Relaxed structures from a DFT study of these cases:
- P on Si's site with added H near the interface of Si4O5N2 on Si(001)
- P on Si's site near the interface of Si4O5N2 on Si(001)

They can include metastable forms and reference structures, such as a clean host or a free molecule. Learned potentials proposed many of the starting structures, and made any amorphous part.

A periodic cell (H7N22O54PSi153), relaxed in r2SCAN:
237
Lattice="11.5491 0 0 0 11.5491 0 -0.5436 -0.5228 28.8671" pbc="T T T"
O 10.908 7.293 0.154
O 0.393 11.345 0.298
O 3.301 11.319 0.323
Si 10.298 11.415 0.495
Si 2.191 3.556 0.648
Si 9.295 3.841 0.565
O 5.148 6.021 0.589
Si 4.57 7.532 0.649
Si 4.944 11.25 0.622
Si 5.19 3.281 0.82
Si 9.465 7.444 0.998
Si 2.27 7.582 1.013
Si 1.843 11.346 1.119
Si 9.559 1.785 1.808
O 5.553 8.069 1.834
Si 5.468 5.231 2.034
Si 1.79 5.519 2.021
Si 9.55 9.575 1.958
Si 5.482 1.455 2.131
Si 1.835 1.823 2.228
Si 9.375 5.512 2.225
Si 5.533 9.659 2.283
Si 1.816 9.417 2.377
Si 7.581 1.714 3.261
Si 11.35 1.851 3.409
Si 11.399 5.55 3.427
Si 7.387 5.596 3.416
Si 7.614 9.645 3.389
Si 3.647 5.552 3.505
Si 11.336 9.447 3.511
Si 3.694 1.717 3.629
Si 3.687 9.559 3.738
Si 7.494 3.64 4.736
Si 7.495 7.601 4.704
Si 7.58 -0.074 4.818
Si 11.352 7.489 4.81
Si 11.361 11.44 4.781
Si 3.697 3.677 4.917
Si 11.374 3.693 4.86
Si 3.696 7.505 4.873
Si 3.64 11.441 5.052
Si 9.405 7.521 6.135
Si 1.743 3.672 6.238
Si 5.642 3.661 6.221
Si 9.411 3.688 6.167
Si 1.732 7.524 6.185
Si 5.638 7.545 6.186
Si 5.657 11.418 6.226
Si 9.476 11.432 6.192
Si 1.665 11.426 6.254
Si 9.417 5.619 7.542
Si 1.706 9.464 7.534
Si 9.444 9.466 7.509
Si 1.721 1.77 7.617
Si 5.628 1.756 7.605
Si 9.452 1.778 7.575
Si 1.742 5.619 7.578
Si 5.648 5.616 7.556
Si 5.616 9.471 7.554
Si 3.677 1.74 8.927
Si 3.695 5.622 8.918
Si 11.352 5.622 8.928
Si 3.645 9.484 8.871
Si 7.54 9.475 8.91
Si 11.356 9.472 8.905
Si 7.541 1.743 8.96
Si 11.361 1.766 8.964
Si 7.533 5.62 8.955
Si -0.179 -0.177 10.316
Si 3.653 -0.184 10.289
Si 7.524 -0.186 10.333
Si -0.176 3.686 10.297
Si 3.685 3.667 10.264
Si 7.535 3.674 10.287
Si -0.175 7.576 10.278
Si 3.657 7.585 10.256
Si 7.536 7.572 10.287
Si 1.768 3.645 11.638
Si 5.604 3.667 11.625
Si 9.45 3.651 11.64
Si 5.582 7.648 11.61
Si 9.466 7.6 11.642
Si 1.756 -0.19 11.694
Si 5.557 -0.193 11.671
Si 9.459 -0.179 11.698
Si 1.747 7.548 11.661
Si 5.555 5.679 12.838
Si 9.509 5.623 12.878
Si 5.569 1.735 13.007
Si 1.755 5.573 12.966
Si 1.741 1.741 13.06
Si 9.442 1.748 13.053
Si 1.781 9.445 13.095
Si 5.596 9.492 13.135
Si 9.458 9.473 13.106
Si 7.524 5.771 14.047
Si -0.181 5.471 14.303
Si 3.706 5.629 14.286
Si -0.192 1.689 14.44
Si 7.48 1.713 14.378
Si 3.681 1.773 14.42
Si -0.147 9.372 14.457
Si 7.547 9.615 14.523
Si 3.675 9.423 14.556
Si 7.33 3.848 15.279
Si 7.532 7.542 15.597
Si 3.642 3.767 15.723
Si -0.025 7.347 15.671
Si -0.193 -0.249 15.818
Si 3.725 -0.122 15.825
Si -0.283 3.597 15.823
Si 3.716 7.393 15.871
Si 7.615 -0.019 16.06
Si 9.059 3.859 16.749
Si 5.632 4.433 16.799
Si 9.501 7.093 16.782
Si 1.737 0.188 17.021
H 1.73 1.688 17.002
Si 1.705 4.302 16.99
Si 5.779 6.783 16.955
P 1.853 6.777 17.16
Si 5.573 -0.038 17.313
N 9.257 5.431 17.406
Si 9.67 -0.042 17.484
O 8.302 2.759 17.783
O 1.256 8.088 18.076
O 5.351 10.12 18.217
H 2.665 6.424 18.314
N 5.643 1.35 18.428
O 6.043 3.954 18.351
N 9.734 7.632 18.436
O 10.23 1.119 18.536
O 1.983 3.73 18.513
O 6.254 6.971 18.517
O 9.441 10.238 18.471
Si 6.9 2.597 18.609
Si 9.654 5.999 18.946
Si 1.823 -0.01 19.355
O 11.089 5.421 19.436
Si 9.354 8.941 19.436
O 3.356 8.705 19.514
Si 4.394 9.956 19.545
N 3.541 -0.078 19.612
Si 1.736 8.449 19.605
Si 4.528 1.339 19.789
N 1.027 1.529 19.941
Si 7.106 7.058 19.898
Si 10.85 1.353 20.037
Si 1.917 3.074 20.004
N 7.767 8.662 20.029
N 1.143 10.049 20.044
O 7.399 2.315 20.113
N 8.447 5.911 20.128
N 3.474 2.552 20.558
O 1.286 7.145 20.554
O 7.523 -0.305 20.813
Si 0.416 5.727 20.772
O 10.342 9.059 20.773
O 5.368 9.7 20.812
O 10.582 0.039 20.934
O 10.127 2.537 20.886
O 1.326 4.341 20.936
H 6.11 6.831 20.945
Si 6.974 9.743 21.076
Si 7.031 1.187 21.242
Si -0.133 10.23 21.186
N 5.348 1.176 21.346
Si 8.997 5.653 21.731
N 10.738 5.888 22.009
H 2.864 0.564 22.079
Si 3.86 1.639 22.068
O 8.611 4.168 22.243
Si 9.24 2.683 22.263
O 7.987 1.657 22.458
O 8.089 6.713 22.553
O 7.278 9.281 22.613
O 0.523 10.388 22.672
Si 7.213 7.824 23.321
O 5.63 7.42 23.37
O 3.939 2.062 23.644
O 10.172 2.449 23.553
H 1.255 4.747 23.718
Si 10.954 6.176 23.702
O 10.794 7.76 24.058
Si 1.002 10.901 24.161
H 7.064 4.393 24.326
N 0.851 5.471 24.297
O 3.219 8.096 24.334
O 2.513 -0.06 24.361
O 9.64 5.55 24.446
O 0.054 0.567 24.634
Si 4.697 7.514 24.689
Si 3.577 1.049 24.91
Si 10.48 1.679 24.937
N 7.827 7.757 24.92
N 0.873 9.494 25.123
N 7.102 4.96 25.162
Si 8.378 6.094 25.311
Si 10.899 8.765 25.334
O 4.911 0.279 25.415
O 4.589 6.03 25.377
O 9.783 9.926 25.424
Si 2.188 8.509 25.54
O 9.2 0.932 25.594
N 5.37 8.623 25.821
O 10.99 2.798 25.973
Si 1.341 5.554 25.954
Si 7.051 8.837 26.036
N 7.266 10.559 26.022
O 3.024 1.955 26.131
Si 5.727 5.149 26.163
O 1.801 7.082 26.21
Si 8.894 11.025 26.237
O 2.469 4.473 26.384
Si 5.925 -0.075 26.65
O 10.872 7.921 26.71
O 2.951 9.384 26.654
N 5.091 3.676 26.789
N 8.863 6.16 26.936
Si 3.396 3.292 27.008
N -0.002 5.262 27
Si 4.445 9.106 27.172
O 6.485 1.303 27.298
Si -0.401 3.624 27.345
O 6.287 6.037 27.414
Si 10.452 6.517 27.416
O 7.447 8.385 27.553
O 9.224 11.018 27.829
Si 6.074 2.757 27.924
Si 7.621 6.797 27.944
N 5.093 10.543 27.878
O 0.718 2.836 28.193
O 4.367 7.891 28.219
O 9.886 3.604 28.322
O 7.428 3.449 28.474
H 1.206 7.301 28.525
N 3.185 2.989 28.724

A periodic cell (H7N22O54PSi153, charge +1, net moment 1 μB), relaxed in r2SCAN:
237
Lattice="11.5491 0 0 0 11.5491 0 -0.5436 -0.5228 28.8671" pbc="T T T"
O 10.905 7.297 0.163
O 0.389 11.349 0.296
O 3.298 11.325 0.321
Si 10.295 11.419 0.492
Si 2.191 3.556 0.645
Si 9.291 3.846 0.574
O 5.146 6.025 0.59
Si 4.94 11.251 0.623
Si 4.566 7.535 0.652
Si 5.196 3.285 0.823
Si 9.46 7.448 1.002
Si 2.264 7.59 1.008
Si 1.839 11.351 1.115
Si 9.551 1.788 1.807
O 5.539 8.071 1.845
Si 5.464 5.237 2.035
Si 1.78 5.526 2.009
Si 9.541 9.582 1.953
Si 5.478 1.457 2.132
Si 1.828 1.827 2.226
Si 9.363 5.519 2.23
Si 5.523 9.664 2.286
Si 1.809 9.424 2.375
Si 7.574 1.721 3.259
Si 11.343 1.859 3.405
Si 7.376 5.609 3.416
Si 11.393 5.559 3.418
Si 7.606 9.655 3.385
Si 3.634 5.56 3.495
Si 11.326 9.457 3.507
Si 3.686 1.725 3.624
Si 3.677 9.569 3.739
Si 7.484 3.651 4.728
Si 7.484 7.613 4.699
Si 7.57 -0.064 4.816
Si 11.343 7.498 4.802
Si 11.348 11.45 4.78
Si 3.684 3.688 4.906
Si 11.366 3.704 4.85
Si 3.684 7.512 4.865
Si 3.629 11.452 5.051
Si 9.395 7.531 6.126
Si 9.461 -0.103 6.192
Si 1.731 3.684 6.228
Si 5.629 3.675 6.206
Si 9.402 3.703 6.153
Si 1.721 7.534 6.177
Si 5.625 7.556 6.175
Si 5.646 11.431 6.222
Si 1.652 -0.11 6.25
Si 5.634 5.627 7.544
Si 9.405 5.63 7.532
Si 1.693 9.474 7.526
Si 5.602 9.479 7.542
Si 9.43 9.474 7.5
Si 1.707 1.787 7.609
Si 5.613 1.778 7.591
Si 9.437 1.802 7.567
Si 1.729 5.63 7.569
Si 3.665 1.763 8.914
Si 7.521 1.778 8.946
Si 3.682 5.636 8.906
Si 7.519 5.628 8.94
Si 11.339 5.635 8.916
Si 3.633 9.497 8.859
Si 7.523 9.478 8.898
Si 11.341 9.485 8.893
Si 11.346 1.788 8.954
Si 3.643 7.598 10.244
Si -0.194 -0.159 10.296
Si 3.646 -0.164 10.265
Si 7.51 -0.163 10.286
Si -0.194 3.706 10.291
Si 3.671 3.687 10.258
Si 7.509 3.701 10.295
Si -0.193 7.588 10.264
Si 7.512 7.57 10.277
Si 5.562 -0.164 11.627
Si 1.754 3.665 11.628
Si 5.573 3.699 11.644
Si 9.433 3.66 11.638
Si 1.729 7.57 11.644
Si 9.445 7.598 11.624
Si 5.56 7.65 11.606
Si 1.748 -0.16 11.662
Si 9.428 -0.157 11.655
Si 9.477 5.63 12.884
Si 5.495 5.709 12.886
Si 5.571 1.741 12.987
Si 9.418 1.746 13.037
Si 1.734 1.759 13.042
Si 1.731 5.597 12.954
Si 9.408 9.494 13.047
Si 1.785 9.479 13.058
Si 5.615 9.527 13.079
Si 7.491 5.786 14.056
Si -0.192 5.444 14.298
Si -0.207 1.688 14.405
Si 7.467 1.728 14.38
Si 3.685 1.8 14.385
Si 3.618 5.682 14.359
Si -0.187 9.474 14.353
Si 3.711 9.526 14.484
Si 7.534 9.639 14.511
Si 7.3 3.865 15.288
Si -0.201 7.435 15.498
Si 7.486 7.566 15.595
Si 3.634 3.755 15.727
Si -0.187 -0.234 15.82
Si 3.727 -0.072 15.823
Si 11.216 3.567 15.811
Si 3.736 7.569 15.849
Si 7.613 -0.006 16.058
Si 9.027 3.858 16.757
Si 5.604 4.434 16.825
Si 9.436 7.097 16.81
P 1.646 7.302 16.853
H 1.742 1.747 17.017
Si 1.713 3.274 16.999
Si 5.752 6.792 16.989
Si 1.765 11.22 17.036
Si 5.576 -0.033 17.316
H 1.687 5.963 17.312
N 9.264 5.433 17.409
Si 9.67 -0.049 17.483
O 8.285 2.761 17.791
O 1.276 8.135 18.149
O 5.358 10.108 18.196
N 5.642 1.344 18.443
O 6.029 3.953 18.367
N 9.771 7.624 18.438
O 10.227 1.117 18.529
O 6.276 6.967 18.528
O 9.468 10.221 18.464
Si 6.89 2.595 18.629
O 1.966 3.702 18.567
Si 9.682 5.987 18.956
Si 1.839 -0.057 19.369
O 11.112 5.403 19.442
Si 9.377 8.934 19.444
O 3.394 8.664 19.516
Si 4.42 9.937 19.536
N 3.556 -0.105 19.608
Si 1.786 8.438 19.695
Si 4.538 1.313 19.815
N 1.038 1.477 19.927
Si 7.129 7.049 19.916
Si 10.854 1.324 20.032
N 7.79 8.653 20.025
O 7.4 2.314 20.125
Si 1.923 3.023 20.059
N 8.47 5.904 20.13
N 1.186 10.016 20.127
N 3.48 2.512 20.596
O 1.334 7.093 20.55
O 7.546 -0.313 20.803
Si 0.428 5.687 20.791
O 10.366 9.035 20.778
O 5.395 9.686 20.798
O 10.58 0.005 20.913
O 10.151 2.513 20.886
O 1.325 4.295 20.969
H 6.123 6.823 20.952
Si 6.999 9.736 21.077
Si -0.128 10.214 21.226
Si 7.051 1.174 21.251
N 5.369 1.146 21.36
Si 9.012 5.644 21.743
N 10.754 5.881 22.016
H 2.907 0.503 22.1
Si 3.882 1.597 22.1
O 8.631 4.152 22.233
Si 9.264 2.669 22.267
O 8.014 1.64 22.46
O 8.092 6.707 22.545
O 7.298 9.272 22.609
O 0.493 10.406 22.713
Si 7.22 7.816 23.327
O 5.634 7.425 23.368
O 10.2 2.439 23.552
O 3.948 2.046 23.661
Si 10.964 6.172 23.716
H 1.217 4.692 23.759
O 10.809 7.756 24.062
Si 1 10.908 24.203
H 7.072 4.376 24.334
N 0.86 5.465 24.306
O 3.222 8.097 24.337
O 2.515 -0.064 24.377
O 9.639 5.546 24.438
O 0.067 0.579 24.684
Si 4.7 7.512 24.691
Si 3.58 1.039 24.934
N 7.835 7.75 24.922
Si 10.478 1.683 24.955
N 0.875 9.491 25.142
N 7.105 4.954 25.162
Si 8.382 6.085 25.317
Si 10.901 8.762 25.344
O 4.914 0.27 25.427
O 4.593 6.026 25.37
O 9.786 9.925 25.419
Si 2.196 8.508 25.549
O 9.19 0.93 25.583
N 5.376 8.617 25.823
O 10.956 2.817 25.985
Si 1.347 5.553 25.967
Si 7.056 8.832 26.038
N 7.268 10.553 26.022
O 3.024 1.951 26.145
Si 5.728 5.144 26.163
O 1.805 7.082 26.214
Si 8.894 11.023 26.233
O 2.474 4.472 26.39
Si 5.932 -0.08 26.66
O 10.868 7.919 26.716
O 2.96 9.384 26.658
N 5.095 3.672 26.79
N 8.868 6.15 26.941
Si 3.4 3.292 27.016
N 0.005 5.266 27.014
Si 4.454 9.102 27.176
O 6.49 1.299 27.305
Si -0.401 3.63 27.36
O 6.288 6.035 27.411
Si 10.454 6.516 27.427
O 7.456 8.38 27.553
O 9.227 11.023 27.824
Si 6.081 2.756 27.925
Si 7.622 6.792 27.945
N 5.1 10.539 27.886
O 0.728 2.829 28.182
O 4.375 7.889 28.223
O 9.907 3.621 28.362
O 7.439 3.45 28.462
H 1.2 7.321 28.522
N 3.19 2.992 28.731

A periodic cell (H7N22O54PSi153, charge +2), relaxed in r2SCAN:
237
Lattice="11.5491 0 0 0 11.5491 0 -0.5436 -0.5228 28.8671" pbc="T T T"
O 10.912 7.293 0.157
O 3.305 11.331 0.322
O 0.398 11.357 0.297
Si 10.304 11.423 0.489
Si 9.296 3.847 0.564
O 5.157 6.026 0.592
Si 4.945 11.25 0.628
Si 2.196 3.564 0.658
Si 4.571 7.534 0.653
Si 5.199 3.288 0.827
Si 9.467 7.447 0.995
Si 2.269 7.592 1.004
Si 1.847 11.357 1.115
Si 9.557 1.793 1.801
O 5.538 8.07 1.853
Si 9.547 9.583 1.944
Si 5.473 5.24 2.035
Si 1.786 5.533 2.015
Si 5.483 1.459 2.133
Si 1.834 1.831 2.231
Si 9.375 5.519 2.224
Si 5.525 9.664 2.287
Si 1.814 9.426 2.369
Si 7.58 1.726 3.252
Si 11.345 1.865 3.402
Si 7.387 5.612 3.41
Si 11.398 5.564 3.418
Si 7.614 9.658 3.375
Si 3.643 5.566 3.495
Si 11.331 9.461 3.499
Si 3.693 1.73 3.625
Si 3.679 9.573 3.736
Si 7.489 3.656 4.721
Si 7.491 7.618 4.688
Si 7.575 -0.06 4.804
Si 11.369 3.71 4.849
Si 11.346 7.505 4.796
Si 11.351 11.455 4.77
Si 3.69 3.694 4.906
Si 3.688 7.517 4.862
Si 3.631 11.456 5.046
Si 9.403 3.711 6.149
Si 9.398 7.539 6.117
Si 1.653 -0.104 6.241
Si 9.465 -0.099 6.18
Si 1.735 3.692 6.224
Si 5.637 3.682 6.202
Si 1.724 7.541 6.17
Si 5.633 7.563 6.165
Si 5.652 11.435 6.207
Si 5.639 5.637 7.535
Si 9.404 5.642 7.524
Si 1.694 9.482 7.515
Si 5.606 9.487 7.529
Si 9.433 9.481 7.489
Si 1.711 1.792 7.6
Si 5.62 1.777 7.578
Si 9.438 1.804 7.555
Si 1.731 5.638 7.562
Si 3.636 9.503 8.842
Si 3.672 1.763 8.899
Si 7.525 1.777 8.935
Si 11.346 1.792 8.939
Si 3.687 5.647 8.895
Si 7.52 5.648 8.936
Si 11.338 5.648 8.906
Si 7.526 9.491 8.884
Si 11.342 9.493 8.881
Si 3.681 3.69 10.235
Si 3.645 7.61 10.232
Si -0.193 -0.151 10.285
Si 3.655 -0.163 10.25
Si 7.515 -0.16 10.285
Si 7.506 3.707 10.269
Si 11.352 3.712 10.268
Si -0.194 7.601 10.255
Si 7.506 7.596 10.274
Si 1.753 -0.172 11.64
Si 5.564 -0.171 11.621
Si 1.756 3.672 11.589
Si 5.579 3.712 11.625
Si 9.426 3.679 11.609
Si 1.731 7.581 11.629
Si 9.444 7.641 11.614
Si 5.552 7.682 11.605
Si 9.437 -0.163 11.655
Si 9.441 5.656 12.834
Si 1.737 5.593 12.916
Si 5.502 5.724 12.858
Si 5.588 1.747 12.958
Si 1.747 1.763 12.992
Si 9.386 1.767 13.008
Si 1.79 9.483 13.056
Si 5.608 9.545 13.11
Si 9.431 9.511 13.086
Si 7.483 5.826 14.049
Si -0.215 5.513 14.217
Si -0.198 1.619 14.338
Si 3.691 1.773 14.342
Si 3.624 5.73 14.314
Si 7.457 1.728 14.388
Si -0.147 9.428 14.392
Si 3.687 9.499 14.508
Si 7.539 9.645 14.529
Si 7.223 3.886 15.239
Si 10.905 3.554 15.517
Si 3.744 3.766 15.618
Si -0.087 7.393 15.572
Si 7.51 7.576 15.621
Si -0.215 -0.232 15.824
Si 3.736 -0.06 15.818
Si 3.655 7.537 15.879
Si 7.605 0.001 16.08
Si 8.902 3.886 16.748
H 0.443 3.807 16.796
Si 5.612 4.489 16.843
Si 9.49 7.09 16.801
Si 1.736 0.147 17.028
H 1.683 1.831 16.978
Si 5.729 6.845 16.985
P 1.683 6.986 16.97
Si 1.981 3.479 17.087
Si 5.566 -0.019 17.34
N 9.273 5.417 17.402
Si 9.662 -0.034 17.511
O 8.25 2.752 17.778
O 1.351 8.18 18.065
O 5.334 10.115 18.196
O 6.019 3.959 18.366
N 9.796 7.604 18.44
O 10.249 1.13 18.545
N 5.619 1.352 18.472
O 6.259 6.981 18.528
O 9.494 10.212 18.459
Si 6.866 2.595 18.647
O 2.218 3.616 18.652
Si 9.681 5.969 18.959
Si 1.849 -0.023 19.414
O 11.1 5.355 19.442
Si 9.396 8.919 19.44
O 3.398 8.666 19.547
N 3.557 -0.107 19.633
Si 1.779 8.434 19.628
Si 4.423 9.929 19.558
Si 4.552 1.297 19.875
Si 7.125 7.052 19.913
N 1.048 1.501 19.975
N 7.805 8.65 20.013
Si 10.857 1.337 20.064
O 7.402 2.315 20.131
N 8.46 5.896 20.122
N 1.168 10.032 20.052
Si 1.973 3.005 20.169
O 1.309 7.099 20.498
N 3.507 2.477 20.705
O 7.584 -0.315 20.784
Si 0.421 5.696 20.78
O 10.382 9.033 20.772
O 5.422 9.695 20.797
O 10.592 0.008 20.927
O 10.154 2.528 20.901
O 1.339 4.31 20.967
H 6.122 6.833 20.951
Si 7.028 9.737 21.073
Si -0.111 10.211 21.21
Si 7.085 1.161 21.261
N 5.408 1.108 21.394
Si 9.007 5.649 21.741
N 10.752 5.884 22.006
H 2.995 0.419 22.159
Si 3.934 1.543 22.175
O 8.62 4.159 22.232
Si 9.271 2.687 22.288
O 8.041 1.633 22.466
O 8.092 6.721 22.529
O 7.323 9.28 22.604
O 0.558 10.387 22.675
Si 7.228 7.826 23.329
O 5.641 7.443 23.364
O 10.21 2.471 23.567
O 3.973 2.029 23.715
Si 10.965 6.176 23.712
H 1.189 4.669 23.768
O 10.808 7.76 24.051
Si 1.012 10.894 24.19
H 7.069 4.377 24.328
N 0.861 5.466 24.298
O 3.23 8.101 24.335
O 2.517 -0.069 24.403
O 9.636 5.548 24.423
O 0.057 0.564 24.624
Si 4.707 7.517 24.69
N 7.842 7.751 24.92
Si 3.583 1.021 24.982
Si 10.493 1.679 24.951
N 0.879 9.484 25.132
N 7.106 4.954 25.157
Si 8.383 6.082 25.315
Si 10.903 8.759 25.339
O 4.599 6.027 25.362
O 9.793 9.925 25.416
O 4.918 0.25 25.454
Si 2.202 8.505 25.548
O 9.204 0.931 25.58
N 5.383 8.618 25.826
O 11.004 2.792 25.987
Si 1.35 5.55 25.962
Si 7.064 8.832 26.042
N 7.279 10.553 26.028
O 3.023 1.937 26.183
Si 5.729 5.144 26.159
O 1.81 7.077 26.207
Si 8.904 11.024 26.232
O 2.475 4.464 26.381
Si 5.947 -0.086 26.68
O 10.873 7.91 26.707
O 2.964 9.381 26.66
N 5.095 3.671 26.791
N 8.871 6.145 26.936
Si 3.401 3.295 27.027
N 0.009 5.258 27.008
Si 4.459 9.101 27.179
O 6.5 1.299 27.316
Si -0.39 3.622 27.358
O 6.291 6.035 27.406
Si 10.458 6.509 27.421
O 7.465 8.377 27.554
O 9.239 11.029 27.822
Si 6.082 2.758 27.927
Si 7.626 6.787 27.942
N 5.111 10.531 27.898
O 0.728 2.832 28.203
O 4.381 7.887 28.225
O 9.896 3.606 28.332
O 7.433 3.461 28.471
H 1.204 7.317 28.517
N 3.192 3.007 28.743

A periodic cell (H7N22O54PSi153, charge +2), relaxed in r2SCAN:
237
Lattice="11.5491 0 0 0 11.5491 0 -0.5436 -0.5228 28.8671" pbc="T T T"
O 10.916 7.298 0.158
O 0.399 11.349 0.296
O 3.308 11.324 0.32
Si 10.306 11.419 0.49
Si 2.2 3.557 0.648
Si 9.3 3.846 0.568
O 5.158 6.025 0.588
Si 4.575 7.534 0.649
Si 4.949 11.252 0.622
Si 5.203 3.284 0.821
Si 9.471 7.446 0.997
Si 2.273 7.588 1.004
Si 1.849 11.35 1.114
Si 9.56 1.788 1.803
O 5.547 8.069 1.846
Si 9.55 9.58 1.949
Si 5.474 5.236 2.031
Si 1.79 5.526 2.01
Si 5.486 1.457 2.131
Si 1.837 1.825 2.227
Si 9.376 5.517 2.226
Si 5.532 9.663 2.283
Si 1.818 9.421 2.372
Si 7.584 1.719 3.255
Si 11.35 1.857 3.403
Si 7.387 5.606 3.411
Si 11.402 5.557 3.416
Si 7.616 9.652 3.38
Si 3.645 5.559 3.493
Si 11.335 9.455 3.503
Si 3.696 1.722 3.625
Si 3.686 9.567 3.735
Si 7.492 3.649 4.723
Si 7.493 7.61 4.693
Si 7.579 -0.067 4.81
Si 11.373 3.702 4.849
Si 11.351 7.496 4.798
Si 11.356 11.446 4.776
Si 3.694 3.686 4.905
Si 3.692 7.509 4.861
Si 3.638 11.448 5.049
Si 9.402 7.528 6.12
Si 9.469 -0.109 6.188
Si 1.74 3.682 6.224
Si 5.639 3.672 6.203
Si 9.408 3.701 6.151
Si 1.729 7.531 6.171
Si 5.634 7.552 6.169
Si 1.66 11.434 6.246
Si 5.657 11.425 6.217
Si 5.643 5.625 7.539
Si 9.409 5.629 7.528
Si 1.7 9.469 7.521
Si 5.611 9.472 7.539
Si 9.436 9.468 7.496
Si 1.715 1.783 7.602
Si 5.623 1.771 7.585
Si 9.442 1.796 7.561
Si 1.736 5.628 7.564
Si 3.674 1.756 8.905
Si 7.529 1.77 8.944
Si 11.352 1.782 8.944
Si 3.69 5.632 8.899
Si 7.524 5.63 8.941
Si 11.344 5.632 8.91
Si 3.64 9.489 8.852
Si 7.531 9.469 8.897
Si 11.347 9.479 8.887
Si 3.68 3.68 10.246
Si 3.652 7.592 10.24
Si -0.191 -0.165 10.286
Si 3.654 -0.171 10.255
Si 7.516 -0.173 10.284
Si -0.19 3.7 10.279
Si 7.514 3.698 10.286
Si -0.189 7.583 10.261
Si 7.519 7.568 10.29
Si 1.753 -0.169 11.646
Si 5.565 -0.175 11.622
Si 1.76 3.656 11.609
Si 5.579 3.695 11.634
Si 9.437 3.66 11.626
Si 1.736 7.56 11.635
Si 5.559 7.649 11.617
Si 9.459 7.596 11.635
Si 9.436 -0.167 11.651
Si 1.739 5.582 12.939
Si 9.482 5.619 12.885
Si 5.506 5.697 12.885
Si 5.585 1.734 12.971
Si 9.406 1.745 13.018
Si 1.736 1.751 13.022
Si 1.791 9.472 13.043
Si 5.617 9.53 13.094
Si 9.418 9.496 13.062
Si 7.498 5.784 14.06
Si -0.175 5.427 14.289
Si 3.618 5.657 14.348
Si -0.215 1.675 14.37
Si 7.469 1.722 14.379
Si 3.691 1.777 14.356
Si -0.161 9.459 14.358
Si 3.696 9.505 14.487
Si 7.539 9.64 14.521
Si 7.3 3.858 15.282
Si -0.2 7.412 15.498
Si 7.49 7.565 15.597
Si 3.672 3.72 15.717
Si -0.218 -0.225 15.81
Si 3.746 -0.075 15.816
Si 11.185 3.536 15.798
Si 3.746 7.536 15.841
Si 7.613 -0.004 16.065
Si 9.01 3.857 16.767
Si 5.621 4.434 16.836
Si 9.436 7.095 16.813
P 1.652 7.32 16.846
Si 1.738 0.069 17.025
H 1.709 1.703 16.981
Si 1.707 3.356 16.958
Si 5.761 6.792 16.997
Si 5.584 -0.024 17.328
N 9.256 5.431 17.407
H 1.674 6.022 17.416
Si 9.66 -0.04 17.499
O 8.288 2.756 17.802
O 1.325 8.296 18.059
O 5.352 10.117 18.2
N 5.642 1.353 18.45
O 6.038 3.958 18.377
N 9.781 7.622 18.438
O 10.247 1.12 18.537
O 1.974 3.625 18.535
O 6.273 6.972 18.535
O 9.475 10.22 18.465
Si 6.894 2.598 18.644
Si 9.672 5.984 18.957
Si 1.843 -0.013 19.414
O 11.102 5.385 19.424
Si 9.381 8.933 19.447
O 3.393 8.684 19.518
Si 4.427 9.949 19.549
N 3.557 -0.092 19.612
Si 1.78 8.48 19.654
Si 4.546 1.325 19.828
Si 7.127 7.055 19.928
N 1.032 1.496 19.966
N 7.793 8.66 20.027
Si 10.842 1.335 20.056
O 7.402 2.319 20.137
Si 1.93 3.029 20.074
N 8.465 5.907 20.131
N 1.172 10.052 20.09
O 1.309 7.116 20.453
N 3.486 2.524 20.599
O 7.55 -0.302 20.805
Si 0.42 5.706 20.766
O 10.379 9.038 20.772
O 5.402 9.697 20.804
O 10.569 0.012 20.928
O 10.14 2.527 20.895
O 1.347 4.331 20.928
H 6.116 6.832 20.959
Si 7.009 9.745 21.086
Si -0.129 10.224 21.227
Si 7.055 1.18 21.267
N 5.371 1.153 21.368
Si 9.015 5.657 21.747
N 10.764 5.896 22.002
H 2.906 0.522 22.099
Si 3.889 1.608 22.116
O 8.63 4.167 22.236
Si 9.26 2.686 22.285
O 8.013 1.652 22.474
O 8.1 6.733 22.529
O 7.309 9.287 22.614
O 0.529 10.403 22.693
Si 7.228 7.829 23.334
O 5.644 7.437 23.364
O 10.206 2.455 23.558
O 3.956 2.054 23.671
Si 10.976 6.183 23.712
H 1.18 4.656 23.78
O 10.824 7.766 24.051
Si 1.015 10.909 24.197
H 7.078 4.378 24.329
N 0.868 5.468 24.298
O 3.232 8.103 24.331
O 2.527 -0.059 24.371
O 9.641 5.558 24.416
O 0.072 0.58 24.652
Si 4.709 7.517 24.69
Si 3.589 1.041 24.945
N 7.846 7.755 24.922
Si 10.491 1.685 24.955
N 0.886 9.496 25.134
N 7.113 4.958 25.156
Si 8.389 6.087 25.315
Si 10.91 8.767 25.34
O 4.926 0.273 25.427
O 4.603 6.028 25.363
O 9.796 9.93 25.412
Si 2.206 8.511 25.544
O 9.204 0.933 25.584
N 5.385 8.62 25.823
O 10.986 2.814 25.981
Si 1.355 5.555 25.963
Si 7.066 8.835 26.042
N 7.279 10.556 26.022
O 3.029 1.951 26.152
Si 5.735 5.146 26.159
O 1.811 7.084 26.203
Si 8.905 11.025 26.233
O 2.481 4.471 26.383
Si 5.944 -0.078 26.662
O 10.878 7.918 26.707
O 2.968 9.386 26.656
N 5.102 3.674 26.788
N 8.878 6.15 26.936
Si 3.407 3.296 27.018
N 0.014 5.265 27.01
Si 4.462 9.104 27.176
O 6.502 1.302 27.304
Si -0.389 3.629 27.359
O 6.297 6.038 27.405
Si 10.464 6.516 27.423
O 7.467 8.38 27.554
O 9.239 11.023 27.822
Si 6.088 2.758 27.923
Si 7.631 6.79 27.942
N 5.109 10.541 27.885
O 0.733 2.829 28.19
O 4.383 7.891 28.222
O 9.907 3.615 28.345
O 7.442 3.456 28.466
H 1.21 7.318 28.518
N 3.196 2.996 28.732
